r²SCAN+rVV10 run on (110) ZnF2, top Zn atom (originally bonded to 5 F) carrying 1 OiPr (the surface has 1 F fewer), cell area 1.65 nm² finished: Bader charge on Zn = 1.47 e, combined Bader charge of the ligands = -0.54 e, outward displacement of the Zn atom = 0.02 Å, shortest bond length between the Zn atom and the surface = 1.97 Å, number of unbroken bonds between the Zn atom and the surface = 4